We ran DD-PBE0 + transition-state theory with r2SCAN prefactors on V_O defect in amorphous Ga2O3 (180-atom sample no. 8) (remark: a learned potential made the glass; not checked against measurements) and found that its activation energy of the defect's diffusivity (charge +2, 100 to 400 °C) is 1.39 eV and its log10 of the diffusivity's Arrhenius prefactor in cm²/s (charge +2, 100 to 400 °C) is -1.9.
We ran r2SCAN+rVV10 on atomic Cl adsorbed on Ru(0001), with a quarter layer of O in hcp hollows (2×2) (coverage 0.99 per nm²) and found that its deformation energy of the surface is 0.10 eV, its interaction energy of the deformed adsorbate and surface is -3.69 eV, its nonlocal dispersion term of the adsorption energy is -0.21 eV, its zero-point energy change on adsorption is 0.03 eV and its highest harmonic wavenumber of the adsorbate is 288 cm-1.
When Al on Si's site next to interstitial Fe in diamond cubic Si in Fd-3m (charge 0, spin 3/2, about Cs symmetry, nucleus: Si with 4 Si at 2.32 to 2.39 Å and 1 Fe at 2.50 Å, 2.5 Å from the atom with the most spin) is calculated with PBEsol on HSE06 geometries, the net spin on the atom (in its Voronoi cell) is 0.044 electrons.
When the I-transfer step from adsorbed CH3I to the Mo(111) surface, CH3I* → CH3* + I* is calculated with r2SCAN+rVV10//rev-vdW-DF2 (remark: the same calculation in rev-vdW-DF2 missed its lab check), the activation barrier from the adsorbed reactant is 0.06 eV and the energy of the transition state relative to the gas-phase reactant is -1.27 eV.